Computed values

At the harmonic transition-state theory on r2SCAN+rVV10//rev-vdW-DF2 level, the reaction Ir(MeCp)(cod)* → Ir(cyclo[C(CH2)CHCHCHCH])(cod)* + H* on Ir(211) precovered with 7.7 CO per nm² (1.82 nm² cell, cod: 1,5-cyclooctadiene) (remark: the same calculation in rev-vdW-DF2 missed its lab check on clean surfaces' barriers; may be too fast, as any rise to the separated fragments isn't counted) shows a base-10 logarithm of the forward reaction rate constant in s⁻¹ at 200 °C of 7.9, a base-10 logarithm of the forward reaction rate constant in s⁻¹ at 300 °C of 8.8 and a base-10 logarithm of the forward reaction rate constant in s⁻¹ at 400 °C of 9.4. At the harmonic transition-state theory on rev-vdW-DF2 level, CH<sub>3</sub>CHCH<sub>2</sub>* → CH<sub>2</sub>CHCH<sub>2</sub>* + H* on Rh(100) (remark: this method missed its lab check on barriers) shows a base-10 logarithm of the forward reaction rate constant in s⁻¹ at 200 °C of 11.1, a base-10 logarithm of the forward reaction rate constant in s⁻¹ at 300 °C of 11.4, a base-10 logarithm of the forward reaction rate constant in s⁻¹ at 400 °C of 11.6, a log10(k<sub>rev</sub>/s⁻¹) at 300 °C, per site at unit coverages of 6.8 and a log10 of the fraction of gas-phase collisions with the surface that lead to reaction at 300 °C of 0.0. At the harmonic transition-state theory on RPBE//rev-vdW-DF2 level, CH<sub>3</sub>CH(CH<sub>3</sub>)OH* → CH<sub>3</sub>CH(CH<sub>2</sub>)OH* + H* on Ru(0001) at a DMPD precoverage of 1.3 nm⁻² (1.59 nm² cell, dmpd: 2,4-dimethylpentadienyl) (remark: may be too fast, as any rise to the separated fragments isn't counted; the reactant is unbound in this method, so this means little) shows a base-10 logarithm of the forward reaction rate constant in s⁻¹ at 200 °C of 1.8, a base-10 logarithm of the forward reaction rate constant in s⁻¹ at 300 °C of 3.6 and a base-10 logarithm of the forward reaction rate constant in s⁻¹ at 400 °C of 4.9. According to harmonic transition-state theory on rev-vdW-DF2, the conversion of the adsorbates Al(CH<sub>3</sub>CH(CH<sub>2</sub>)CH<sub>3</sub>)3Cl and RuCl(CO)<sub>3</sub> into the adsorbates Al(CH<sub>3</sub>CH(CH<sub>2</sub>)CH<sub>3</sub>)2Cl and Ru(CH<sub>3</sub>CH(CH<sub>2</sub>)CH<sub>3</sub>)Cl(CO)<sub>3</sub> on RuAl(110) terminated by a mixed Al–Ru layer (remark: this method missed its lab check on barriers; a much lower path may exist) has a 200 °C forward rate constant per site at unit coverages, log10(k/s⁻¹) of -7.8, a 300 °C forward rate constant per site at unit coverages, log10(k/s⁻¹) of -3.9 and a 400 °C forward rate constant per site at unit coverages, log10(k/s⁻¹) of -1.2. According to harmonic transition-state theory on rev-vdW-DF2, the elementary step Mo(PF<sub>3</sub>)<sub>6</sub>* → Mo(PF<sub>3</sub>)<sub>5</sub>* + PF<sub>3</sub>* on Mo(110) at an I precoverage of 3.4 nm⁻² (1.75 nm² cell) (remark: this method missed its lab check on clean surfaces' barriers; a ligand is bound by another atom than usual; the barrier may be too high, as the path starts above the reactants' lowest state; only an estimate, as no saddle converged) has a base-10 logarithm of the forward reaction rate constant in s⁻¹ at 200 °C of -5.8, a base-10 logarithm of the forward reaction rate constant in s⁻¹ at 300 °C of -2.3 and a base-10 logarithm of the forward reaction rate constant in s⁻¹ at 400 °C of 0.2. At the harmonic transition-state theory on r2SCAN+rVV10//rev-vdW-DF2 level, the reaction Ni(Me-amd)* + H* → Ni* + HMe-amd* on Al-terminated NiAl(100) (HMe-amd: N,N'-dimethylacetamidine, Me-amd: N,N'-dimethylacetamidinate) (remark: the same calculation in rev-vdW-DF2 missed its lab check on barriers) shows a 200 °C forward rate constant per site at unit coverages, log10(k/s⁻¹) of -2.5, a 300 °C forward rate constant per site at unit coverages, log10(k/s⁻¹) of 0.2, a 400 °C forward rate constant per site at unit coverages, log10(k/s⁻¹) of 2.1 and a log10(k<sub>rev</sub>/s⁻¹) at 300 °C, per site at unit coverages of 2.8.